According to G0W0 with the Bethe-Salpeter equation (from r²SCAN), Ca7Ta16TeO48 [I4/mmm] has a theoretical optical band gap (G0W0-BSE) of 2.29 eV and a theoretical exciton binding energy included in the optical gap of 0.29 eV.

At the G0W0 with the Bethe-Salpeter equation (from r²SCAN) level, AlSbO4 [I41md] shows a theoretical optical band gap (G0W0-BSE) of 4.04 eV, a lowest direct exciton energy (G0W0+BSE) of 4.04 eV and a theoretical exciton binding energy included in the optical gap of 0.31 eV.

At the G0W0 with the Bethe-Salpeter equation (from r²SCAN) level, Hf₂SnO₅ [C2/c] (remark: estimated for the indirect exciton, with the direct one at 3.66 eV) shows a theoretical optical band gap (G0W0-BSE) of 3.47 eV.

At the G0W0 with the Bethe-Salpeter equation (from r²SCAN) level, Na₁₀H(CH₃)(CN₂)₄ [P1̄] shows a theoretical optical band gap (G0W0-BSE) of 5.12 eV, a lowest direct exciton energy (G0W0+BSE) of 5.12 eV and a theoretical exciton binding energy included in the optical gap of 1.34 eV.

According to G0W0 with the Bethe-Salpeter equation (from r²SCAN), RbGa₃F₈ [P4/nmm] has a theoretical optical band gap (G0W0-BSE) of 5.81 eV, a lowest direct exciton energy (G0W0+BSE) of 5.88 eV and a theoretical exciton binding energy included in the optical gap of 0.96 eV.

According to G0W0 with the Bethe-Salpeter equation (from r²SCAN), Hf5Sn7O24 [P2] has a theoretical optical band gap (G0W0-BSE) of 4.36 eV, a lowest direct exciton energy (G0W0+BSE) of 4.36 eV and a theoretical exciton binding energy included in the optical gap of 0.27 eV.

According to G0W0 with the Bethe-Salpeter equation (from r²SCAN), double perovskite Sr₂AlTaO₆ [Fm3̄m] has a theoretical optical band gap (G0W0-BSE) of 5.14 eV, a lowest direct exciton energy (G0W0+BSE) of 5.14 eV and a theoretical exciton binding energy included in the optical gap of 0.84 eV.

At the G0W0 with the Bethe-Salpeter equation (from r²SCAN) level, Sn2(AsO4)(PO4)(OH)2·2H2O [P1] shows a theoretical optical band gap (G0W0-BSE) of 5.77 eV, a lowest direct exciton energy (G0W0+BSE) of 5.78 eV and a theoretical exciton binding energy included in the optical gap of 0.78 eV.

At the G0W0 with the Bethe-Salpeter equation (from r²SCAN) level, brannerite-type MgV₂O₆ [C2/m] shows a theoretical optical band gap (G0W0-BSE) of 3.49 eV, a lowest direct exciton energy (G0W0+BSE) of 3.51 eV and a theoretical exciton binding energy included in the optical gap of 1.04 eV.

According to G0W0 with the Bethe-Salpeter equation (from r²SCAN), ScIn5GaAl5TeS17 [P1] has a theoretical optical band gap (G0W0-BSE) of 3.25 eV, a lowest direct exciton energy (G0W0+BSE) of 3.27 eV and a theoretical exciton binding energy included in the optical gap of 0.31 eV.

At the G0W0 with the Bethe-Salpeter equation (from r²SCAN) level, FrRbS [P6̄2m] shows a theoretical optical band gap (G0W0-BSE) of 2.98 eV, a lowest direct exciton energy (G0W0+BSE) of 2.98 eV and a theoretical exciton binding energy included in the optical gap of 0.27 eV.